Calculated properties

[DFT (PBEsol)] SrSc₄Zn₅ (P4/mmm, #123), (110) slab, film 4.8 angstroms in thickness: near-Fermi-level density of states (DOS, window half-width ≈ 0.2 eV) = 1.372 states/eV per atom
[DFT (PBEsol)] Ta₆Nb (C2/m, #12), (100) slab, film 5.1 angstroms in thickness: near-Fermi-level density of states (DOS, window half-width ≈ 0.2 eV) = 1.180 states/eV per atom
[hybrid DFT (HSE06)] Ta₈Pd (I4/mmm, #139), (100) slab, film 19.3 angstroms in thickness: near-Fermi-level density of states (DOS, window half-width ≈ 0.2 eV) = 0.678 states/eV per atom
[DFT (PBEsol)] TiMoN (I4₁md, #109), (110) slab, film 5.9 angstroms in thickness: near-Fermi-level density of states (DOS, window half-width ≈ 0.2 eV) = 0.956 states/eV per atom